{"formula": "tetragonal sodium tetrachloroiodate", "sg": "P4/mbm", "xc": "HSE06", "calculated band-gap energy [eV]": 3.19}
{"formula": "Pb2SnIF5", "sg": "Cm", "xc": "r2SCAN", "V/N [Å³ per atom]": 20.1}
{"formula": "Ta9O21(PO4)", "sg": "P4/n", "xc": "r2SCAN", "high-frequency dielectric constant": 4.47, "wavenumber of the softest optical phonon [cm⁻¹]": 23, "maximum zone-center phonon frequency with LO-TO splitting [cm⁻¹]": 1118, "largest principal value of Z*(Ta) [e]": 9.80, "largest principal refractive index": 2.12}
{"formula": "cubic MgRh2P", "sg": "Fm-3m", "xc": "r2SCAN", "maximum on-site magnetic moment [μ_B]": 0.48, "μ_0M [T]": 0.22, "absolute spin polarisation at the Fermi level [%]": 71, "energy by which FM order is favored over the best competing order [meV per magnetic atom]": 29.9}